Computed values

Crystal	Case	Method	Remark	Result
O diffusion along the symmetric tilt grain boundary of hcp Ti with boundary plane (10-11) and tilt axis [1-210]	-	DFT (PBEsol)	the same calculation in r2SCAN missed its lab check	excess energy of O on a substitutional site over the most favorable O configuration there 1.85 eV; relative energy of interstitial O, referenced to the most stable O state there 0.00 eV
O diffusion along the bcc Nb Σ5[001](210) STGB	-	DFT (PBEsol)	the same calculation in r2SCAN missed its lab check	excess energy of O on a substitutional site over the most favorable O configuration there 1.37 eV; relative energy of interstitial O, referenced to the most stable O state there 0.00 eV
O diffusion along the coincidence interface of Cu(111) with N-terminated wurtzite AlN(000-1)	matched at 13:9 surface cells, rotated by 13.9°, AlN strained by -2.2% and -2.2%	DFT (r2SCAN)	this method missed its lab check; an idealized interface; the cell's two interfaces act on each other across the thin layer	excess energy of O on a substitutional site over the most favorable O configuration there 0.23 eV
O diffusion along the (20-21)[1-210] symmetric tilt grain boundary in hcp Ru	-	RPBE	the same calculation in r2SCAN missed its lab check	excess energy of O on a substitutional site over the most favorable O configuration there 0.06 eV; relative energy of interstitial O, referenced to the most stable O state there 0.00 eV
O diffusion along the coincidence interface of Ru(0001) with Ta-terminated WC-type TaN(0001)	matched at 16:13 surface cells, rotated by 13.9°, TaN strained by 2.2% and 2.2%	DFT (PBEsol)	the same calculation in r2SCAN missed its lab check; an idealized interface	excess energy of O on a substitutional site over the most favorable O configuration there 1.82 eV; relative energy of interstitial O, referenced to the most stable O state there 0.00 eV
O diffusion along the Σ27 (115)[1-10] symmetric tilt grain boundary in fcc Cu	-	DFT (PBEsol)	the same calculation in r2SCAN missed its lab check	excess energy of O on a substitutional site over the most favorable O configuration there 0.58 eV; relative energy of interstitial O, referenced to the most stable O state there 0.00 eV
O diffusion along the Σ17 (530)[001] symmetric tilt grain boundary in bcc Mo	-	RPBE	the same calculation in r2SCAN missed its lab check	excess energy of O on a substitutional site over the most favorable O configuration there 0.86 eV; relative energy of interstitial O, referenced to the most stable O state there 0.00 eV
O diffusion along the coincidence interface of Ir(111) with β-Si3N4(0001)	matched at 25:3 surface cells, rotated by 30°, Si3N4 strained by 3.2% and 3.2%	RPBE	the same calculation in r2SCAN missed its lab check; an idealized interface	excess energy of O on a substitutional site over the most favorable O configuration there 0.00 eV